* S diffusion along the fcc Cu Σ3[1-10](111) STGB: RPBE (remark: the same calculation in r2SCAN missed its lab check) excess energy of S on a substitutional site over the most favorable S configuration there 0.00 eV, energy difference between the substitutional S–vacancy pair on Cu sites and the most stable state of S there 0.62 eV, ΔE of the S interstitial or interstitialcy vs. the most stable S configuration there 1.55 eV
* an isolated pair of neutral N and Zn atoms, lowest electronic state found, relative to the separate atoms: scalar-relativistic ωB97M-V (remark: not checked against measurements) potential energy of interaction with the atoms 0.9 Å apart 47.94 eV, potential energy of interaction with the atoms 1 Å apart 29.80 eV, potential energy of interaction with the atoms 1.1 Å apart 18.34 eV, potential energy of interaction with the atoms 1.2 Å apart 10.94 eV, potential energy of interaction with the atoms 1.3 Å apart 6.338 eV, potential energy of interaction with the atoms 1.4 Å apart 3.558 eV
* the gas-phase dissociation YCl2I⁺ → YCl2⁺ + I: ωB97M-V//ωB97X-D3(BJ) (remark: not checked against measurements) ΔE of dissociation at 0 K 0.90 eV
* hexagonal GaN (space group P63mc, No. 186), hexagonal wurtzite, stretched by the same strain along both axes in (10-10), thickness unconstrained: r2SCAN meta-GGA (remark: past the first instability in r2SCAN) effective elastic constant of the slowest sound wave at a biaxial strain of 14% -53.9 GPa
* SiI4 adsorbate on PtSi(011) with Si termination, indexed with axes b < a < c: r²SCAN+rVV10//rev-vdW-DF2 (remark: the same calculation in rev-vdW-DF2 missed its lab check on binding energies; a pose with a barely broken bond is lower; some starts fell apart, so it may be short-lived) Gibbs adsorption energy within the harmonic approximation at 200 °C and 10 Pa 0.55 eV, Gibbs adsorption energy within the harmonic approximation at 300 °C and 10 Pa 0.82 eV, Gibbs adsorption energy within the harmonic approximation at 400 °C and 10 Pa 1.07 eV
* interstitial O in amorphous In-Zn oxide (In:Zn = 1:3), at a site where it rests at charge 0 as a peroxide ion, with O bonded to Zn at 1.94 Å, In at 2.17 Å, and O bonded to Zn at 1.98 Å, In at 2.24 Å, In at 2.63 Å, Fermi level at the conduction band minimum, against ½O2: HISS (remark: a learned potential made the glass; not checked against measurements, and a related check on crystals missed; one site in one model) formation energy in charge state 0 0.80 eV
* gaseous PtF4⁻, doublet, anion of: platinum tetrafluoride: ωB97X-D3(BJ) zero-point vibrational energy 0.219 eV, lowest normal-mode frequency (harmonic) 203 cm^-1, maximum harmonic wavenumber ν̃_max 628 cm^-1
* gas-phase dissociative ionization e⁻ + InMe2(OMe) → InMe(OMe)⁺ + CH3 + 2 e⁻: r²SCAN-D4//ωB97X-D3(BJ) (remark: not checked against measurements) thermodynamic threshold (T = 0 K) 9.00 eV
* cubic Rh (space group Fm-3m, No. 225), unsupported nanowire of diameter 0.43 nm with its axis along [111], made, 7-atom cell, competing spin state with max. moment magnitude 1.38 μ_B and Σm_i = 9.28 μ_B: RPBE on rescaled r²SCAN geometries (remark: not checked against measurements; functionals differ widely on its moments; another spin state competes) area-normalized axial ballistic conductance of the wire at 300 K 1.36 ×10¹⁵ S/m²
* unsupported 8-cation-layer (011) slab cleaved from ferroelectric o-HfO2 (Pca21), polar c axis, 1×2 supercell, 1 F⁻ adsorbed on the positive surface and as many O replaced by F on the negative surface per 74 Å² cell: one-shot HSE06 on r²SCAN+rVV10 orbitals and geometries (remark: not checked against measurements; the k-mesh can miss a band edge) surface ionization energy at the positive end of the polarization 7.57 eV, ionization energy of the negative polar surface 7.96 eV, EA (positive polar face) 2.41 eV, electron affinity χ of the negatively poled surface 2.80 eV, theoretical E_gap (counting any surface states) 5.16 eV
* gas-phase ion-pair formation e⁻ + SeEtCl → SeCl⁻ + C2H5⁺ + e⁻: ωB97M-V//ωB97X-D3(BJ) (remark: not checked against measurements) thermodynamic threshold (T = 0 K) 8.17 eV
* β-Ga2O3 (space group C2/m, No. 12), O-site N, threefold-coordinated O site with two tetrahedral Ga neighbors, -1 charge state, free-carrier scattering neglected, defect concentration 1×10²⁰ cm⁻³: r²SCAN + T-matrix and Boltzmann transport (remark: this method missed its lab check on dopants that give free carriers; the defect's scattering is probably a little low) mean inverse phonon lifetime at 1.5 THz from defect-induced force-constant changes alone 0.21 ns⁻¹, mean inverse phonon lifetime at 2 THz from defect-induced force-constant changes alone 1.0 ns⁻¹, mean inverse phonon lifetime at 3 THz from defect-induced force-constant changes alone 3.7 ns⁻¹, mean inverse phonon lifetime at 4 THz from defect-induced force-constant changes alone 18 ns⁻¹, mean inverse phonon lifetime at 6 THz from defect-induced force-constant changes alone 30 ns⁻¹
* cubic Al3Sc (space group Pm-3m, No. 221), Nb diffusion by exchange with a vacancy, Al-site substitutional–vacancy pair, vacancy also on the Al site: PBEsol on r²SCAN geometries (remark: the same calculation in r2SCAN missed its lab check; sensitive to the numerical settings) Q at fixed vacancy concentration 1.18 eV
* bare Si(100), with buckled dimers (p(2×2)), surface Si atom (bonded to 3 Si, and to Zr of the adsorbate; 0.1 Å below the adsorbate-free surface's top heavy atom; one of 2 alike) beside intact adsorbed Zr(NMe2)4, coverage 0.85 per nm²: r²SCAN+rVV10 smallest bonded Si–Si distance 2.37 Å, longest Si–Si bond 2.40 Å, silicon–zirconium bond distance to the adsorbate 3.03 Å
* W(110): N2* → 2 N*: harmonic transition-state theory on rev-vdW-DF2 (remark: this method missed its lab check on barriers) log10(k_f/s⁻¹) at 200 °C 9.7, log10(k_f/s⁻¹) at 300 °C 10.3, log10(k_f/s⁻¹) at 400 °C 10.7, common logarithm of the rate constant of the back reaction in s⁻¹ per site, at 300 °C and unit coverages -8.6, log10 of the reactive sticking coefficient at 300 °C 0.0
* freestanding (100)-oriented tetragonal ZrO2 (P42/nmc) thin film with a thickness of 8 cation layers, indexing cell 3.6 Å × 3.6 Å × 5.2 Å, HCl uptake of 1 per 37 Å² per side: r²SCAN on r²SCAN+rVV10 geometries (remark: not checked against measurements; rough, as the bare film leaves this phase) ΔE_ads per HCl vs. the bare slab (exothermic if negative) -1.802 eV
* gaseous Ta(OEt)3⁺, doublet, cation of: triethoxotantalum: ωB97X-D3(BJ) center–ligand internuclear distance R(Ta–O) 1.826 Å, O-Ta-O bond angle 120 deg
* Cu2O(100) with 5.6 bridging OH per nm² (a model of copper's native oxide), reaction Ru(EtCp)2 → C14H17Ru* + H* (by C-H scission, and then H2O leaves to the gas, taking the surface's OH with it; Ru(EtCp)2 = bis(ethylcyclopentadienyl)ruthenium), 1.43 nm² cell: HSE06-D3(BJ)//r²SCAN+rVV10 (remark: not checked against measurements) energy of the adsorbed products relative to the separated reactants, with surface annealing -1.09 eV, net reaction energy with reactants and products at infinite separation and the surface annealed -0.64 eV, desorption energy E_des of the gas-phase product 0.45 eV
* (100)-oriented Si0.5Ge0.5 in the 2×1 dimer reconstruction with one chemisorbed H at every dimer atom, surface Si atom (bonded to 2 Si and Ge, and to O of the adsorbate; 1.4 Å below the adsorbate-free surface's top heavy atom) beside reacted O2 (inserted into a surface Si-Si bond), coverage = 0.82/nm2: r²SCAN ΔSCF on r²SCAN+rVV10 geometries (remark: one random arrangement of the alloy; other products may be lower) Si 2p3/2 core ionization energy (relative to the vacuum level of the surface with no adsorbate, calibrated using one experimental peak) 104.71 eV, XPS chemical shift of Si 2p3/2 from the substrate component 0.75 eV, initial-state contribution to the Si 2p3/2 core-level shift relative to the substrate peak 0.43 eV, Si 2p3/2 XPS shift due to final-state effects, measured from the substrate's own peak 0.32 eV
* gaseous Ta(SiH3)F4⁺, doublet, rearranged, cation of: tetrafluoro(silyl)tantalum: ωB97X-D3(BJ) Hirshfeld partial charge on tantalum 1.08 e, Hirshfeld q_min(F) -0.16 e, highest q_Hirshfeld among the F atoms -0.10 e, Hirshfeld atomic spin population of tantalum 0.91, least positive Hirshfeld spin population of any fluorine atom 0.01, highest F Hirshfeld spin population 0.03
* wz-AlN with a cation-site Sc concentration of 50%, (0001) film, -3% biaxial strain, Al24Sc24N48 SQS cell, homogeneous polarization switching via the h-BN-like structure: r²SCAN+rVV10 V/N_cation at the transition state 21.36 Å3, lattice parameter ratio c/a of the transition-state structure 1.394, theoretical E_gap (at the transition state) 1.30 eV
* initially bare amorphous InGaZnO4, after adsorbing 1.7 HCl per nm², 1.16 nm² cell: r²SCAN+rVV10 (remark: a rebuilt layer, which a real surface needn't reach; one patch of a glass that a learned potential made) mean Bader charge per added chlorine atom bonded to 1 Ga -0.60 e, average Cl–Ga bond length of added Cl bonded to 1 Ga 2.146 Å
* gas-phase dissociation PMe2Ph → PMe2 + Ph: r²SCAN-D4//ωB97X-D3(BJ) (remark: not checked against measurements) bond strength (BDE, 0 K) 3.27 eV
* Ge(001)-(2×1):H surface (termination intact outside the sites involved), band of the antisymmetric Ge-H stretch of GeH3 bonded to Ge (2 modes per cell) at the reacting site before the step GeH3* → GeH* + H2(g) (at the two atoms of one dimer (Ge-GeH3 and Ge-H)), cell area 2.6 nm²: DFT (PBEsol) (remark: not checked against measurements) IR intensity per cell with the field normal to the surface 7.0 km/mol